Computed values

Formula  Symmetry  Case  Theory  Remark  Result
Pb2SbTaO6  R-3, #148  at 6 GPa  PET-OMAD-S (machine-learned potential)  -  lowest Γ-point phonon frequency excluding acoustic modes (imaginary reported as negative) -83.96 cm-1
AlB4P5  Imm2, #44  -  MACE-MPA-0 (machine-learned potential)  -  atomic volume 13.0 Å³/atom
ReCl6  P-31m, #162  -  r²SCAN+rVV10  -  electronic density of states near the Fermi level (within about 0.2 eV) 0.489 states/eV per atom; spin polarization ratio near the Fermi energy 99.75 %; maximum spin magnetic moment on a single atom 0.933 μB
Ag7Cu  C2/m  -  EAM (force field)  -  arithmetic mean of the Voigt and Reuss shear moduli 32.83 GPa; VRH-averaged elastic modulus E 89.57 GPa; νH 0.364; longitudinal wave velocity of the polycrystalline aggregate 3.873 km s⁻¹; transverse sound velocity vt of the polycrystalline aggregate 1.789 km s⁻¹; θD from elastic constants 235.4 K
AlAg2BaSe4  I-42m, #121  -  vdW-DF-cx  -  electronic density of states near the Fermi level (within about 0.2 eV) 0.393 states/eV per atom
Nb4InAlC2  P-6m2  on the lattice of V4InAlC2  MS2  -  electronic density of states near the Fermi level (within about 0.2 eV) 0.349 states/eV per atom
Sn6Cu4AuCo  P-3m1, #164  -  DFT-PBEsol  -  formation energy -0.10 eV atom⁻¹
SrCd4Ge3  P4/mmm  -  DFT (r2SCAN)  -  formation energy -0.19 eV atom⁻¹
RhRuHf6  I4/mmm, #139  -  DFT (r2SCAN)  -  stiffness matrix element C33 179.4 GPa; stiffness matrix element C44 74.65 GPa; νH 0.303; longitudinal wave velocity of the polycrystalline aggregate 4.012 km s⁻¹; transverse sound velocity vt of the polycrystalline aggregate 2.132 km s⁻¹; θD from elastic constants 263.6 K
Na4SO5  I4, #79  -  DFT (LDA)  doubtful: it includes the strain energy of another functional's geometry  formation energy -1.78 eV atom⁻¹
MgPb2Se3  Immm, #71  +1% biaxial strain in the (001) plane  hybrid DFT (HSE06)  -  electron effective mass 0.21 mₑ
Sc2SnSe2Te2  C2, #5  Imm2 order  DFT (r2SCAN)  -  a-axis length 8.283 Å; lattice parameter b 11.58 Å; unit-cell edge length c 5.788 Å; volumetric mass density 5.198 g/cc; average distance from each atom to its closest neighbor 2.753 Å
Zn5MnIr2  I4/mmm, #139  -  PBEsol+DMFT  -  largest long-lived d-shell local moment in the paramagnetic state 3.336 μB; max. instantaneous d moment 3.497 μB
Al2TeO6  P-31m, #162  -  hybrid DFT (HSE06)  -  calculated Eg 3.76 eV
Ta2Mg2O7  C2/m, #12  -  HSE06+BSE  -  median ħω of optical transitions 9.015 eV
MgSrO4  C2, #5  +1.5% biaxial strain in the (100) plane  WC  -  hole effective mass (harmonic mean over directions) 1.820 mₑ